- Ga₈Sn in No. 139: PBEsol D_calc 6.62 g/cm^3, decomposition energy (negative if stable) 35 meV per atom, total DOS at the Fermi energy 0.41 per eV per atom
- tetragonal Ho₂Ge₂O₇: r2SCAN D_calc 6.87 g/cm^3, decomposition energy (negative if stable) 12 meV per atom
- NaHf₄N₅ in No. 71, (010) surface plane: r2SCAN electron work function 1.84 eV
- TaNb₄B₆ in No. 65: r2SCAN net magnetic moment μ 0.00 μ_B/atom
- Rb₁₂O₅F₂ in No. 12: r2SCAN K0 21 GPa
- ZnIn₂GeN₄ in No. 121: r²SCANh net magnetic moment μ 0.00 μ_B/atom
- hcp Hf, (0001) surface plane: r2SCAN (remark: on (0001), with the saddle 0.46 eV below the gas) energy barrier for dissociating gaseous H₂O on the surface (r²SCAN) 0.00 eV
- Ge₃Se₂S in No. 12: HSE06+D3 D_calc 5.56 g/cm^3, decomposition energy (negative if stable) 81 meV per atom
- Ag₂HgSnSe₂S₂ in No. 7: HSE06 atomic volume 26.7 Å3/atom
- norsethite BaMg(CO₃)₂ in No. 167: r²SCAN+rVV10 separation between the STH level and the top of the valence band 2.04 eV, energy gain upon hole self-trapping 0.82 eV
- Pt₇Ga in No. 225: r2SCAN G-modulus 58 GPa, Young's modulus of elasticity 163 GPa
- MgHgZn2Se4 in I-42m: HSE06+D3 heat of formation -0.82 eV atom⁻¹
- Pd2Cu5Al in Pbam: r2SCAN calculated band gap 0.00 eV
- AgCd₂InS₄ in No. 8, (001) surface plane: r²SCAN+rVV10 (remark: may be polar) E_surf 0.63 J/m²
- Sr₈Fe₃N₈ in No. 12, (010) surface plane: r2SCAN E_surf 0.72 J/m²
- Ti35Ta in P-6m2: r2SCAN net magnetic moment μ 0.00 μ_B/atom
- spinel MnFe₂O₄ in No. 227, (110) surface plane: r²SCAN+U+rVV10 E_surf 1.78 J/m²
- NbAs in No. 225, spin-restricted: r2SCAN D_calc 7.67 g/cm^3, cohesive energy of the solid 4.99 eV atom⁻¹, total DOS at the Fermi energy 0.863 per eV per atom; vs experiment: NbAs (tetragonal, I41md): density 7.93 g/cm³
- trirutile MgSb₂O₆: r²SCAN+rVV10 K0 192 GPa
- Cu₂₄Al₇Pb in No. 44: r2SCAN K0 144 GPa
- Zr₉O₂N₄ in No. 165, (11-20) surface plane: r2SCAN E_surf 2.37 J/m²
- Zn₆Ti₃₆BN₂₄ in No. 8, spin-restricted: r2SCAN atomic volume 11.3 Å3/atom
- double perovskite La₂MgRuO₆: r2SCAN heat of formation -2.88 eV atom⁻¹
- Sc3TaN4 in P63/mmc: r²SCAN+rVV10 heat of formation -2.10 eV atom⁻¹
- orthorhombic Gd₂TiO₅: r²SCAN+U atomic volume 13.9 Å3/atom
- LiLa8Zn7C8 in Cm: r2SCAN net magnetic moment μ 0.00 μ_B/atom
- YPd2P2 in I4/mmm: LDA net magnetic moment μ 0.00 μ_B/atom
- MnCrTeO₆ in No. 18, scheme: MBD-FI, parts: layers: HSE06+MBD-FI (on r²SCAN+U+rVV10's structures) HSE06+MBD-FI exfoliation energy 21.4 meV/Å^2
- Cr3Si-type Zr₃Hg: r²SCAN+rVV10 K0 114 GPa
- NaLi2Bi in Fm-3m: HSE06 calculated direct band gap 1.13 eV, calculated Eg^SOC 0.21 eV
- Y₄CoGa₁₂ in No. 229, He at an interstitial site: r2SCAN binding energy (BE) of one additional He atom -2.72 eV, ΔV on adding one He atom 14.6 Å^3, He-induced change in net cell magnetic moment (one atom added) 0.00 Bohr magnetons
- SrHg₂O₂Cl₂ in No. 14: r2SCAN heat of formation -1.49 eV atom⁻¹